LaScAl2 (Fm-3m), Ti substituting for Sc, 1 in 8 by r2SCAN meta-GGA => lattice parameter along the a axis 7.171 Å, average of the 8 shortest interatomic distances from the doping site 3.033 Å, change in average atomic volume -0.933 %
monoclinic Fe<sub>2</sub>Co<sub>3</sub>Pt<sub>4</sub> (C2/m, monoclinic) by PBEsol+DMFT => highest long-lived on-site d-electron moment in the paramagnetic (PM) phase 2.549 μ_B, largest instantaneous d-shell moment m<sub>inst</sub> 2.795 μ_B
CoCrO4 (Cmcm), (110) surface, 4.5 Å film by DFT (PBEsol) => net magnetization 0.1 μB/atom
stannite Cu<sub>2</sub>ZnGeTe<sub>4</sub>, substitutional iridium impurity at the copper site, 1 in every 8 substituted by DFT (PBEsol) => substitution energy E<sub>sub</sub> 1.5 eV
trigonal Co<sub>2</sub>PtTe<sub>6</sub> (P-31m, trigonal), (11-20) surface, 6.7 Å thick layer by r2SCAN meta-GGA => electron work function 5.1 eV
rhombohedral Ti<sub>6</sub>GaN (R-3, rhombohedral), (11-20) surface, 7.7 Å thick layer by DFT (PBEsol) => electron work function 3.7 eV
rhombohedral Ca<sub>4</sub>N<sub>2</sub>ClI (R-3m, rhombohedral) by HSE06 hybrid DFT => lattice parameter along the a axis 3.728 Å, unit cell dimension c 41.67 Å, density 3.482 g/cm^3, mean distance to the closest neighbouring atom 2.632 Å, minimum nearest-neighbour distance 2.466 Å
triclinic Sn<sub>2</sub>SiGe<sub>3</sub> (P1, triclinic), substitutional antimony impurity at the germanium site (site 3 of 6), 1 in every 12 substituted by DFT (PBEsol) => computed HOMO-LUMO gap 0.000 eV
orthorhombic ZrTiSi<sub>4</sub> (Pmma, orthorhombic), (110) surface, 7.6 Å thick layer by DFT (PBEsol) => electron work function 4.2 eV
tetragonal FePdP (P4/nmm, tetragonal), (100) surface, 5.4 Å thick layer by HSE06 hybrid DFT => net magnetization 0.9 μB/atom
hexagonal Mg<sub>6</sub>ZnInGa (P-62c, hexagonal) by DFT (PBEsol) => enthalpy of formation -0.1 eV per atom
monoclinic Fe<sub>7</sub>Ga<sub>3</sub> (C2/m, monoclinic) by PET-OMat-S (machine-learned potential) => mean atomic volume 12 Å³/atom
triclinic BiSb<sub>2</sub>GaTe<sub>6</sub> (P1, triclinic), neutral tellurium-site vacancy (next to 2 Ga), 30-atom supercell, elemental reference states by r2SCAN+rVV10 (remark: doubtful: it includes the strain energy of another functional's geometry) => ΔE<sub>f</sub> 1.1 eV
monoclinic KAuI<sub>4</sub> (P2<sub>1</sub>/c, monoclinic), (001) surface, 20.3 Å thick layer by vdW-DF-cx (remark: doubtful: it includes the strain energy of another functional's geometry) => surface energy σ 0.2 J/m²
trigonal MoCrC (P3m1, trigonal), (11-20) surface, 7.3 Å thick layer by HSE06 hybrid DFT => D(E) averaged from about 0.2 eV below to about 0.2 eV above E<sub>F</sub> 0.556 states/eV per atom
Ruddlesden-Popper Sr3Fe2O6 (I4/mmm), (101) surface, 7.5 Å film by DFT (PBEsol) (remark: not the ground state) => electron work function 3.5 eV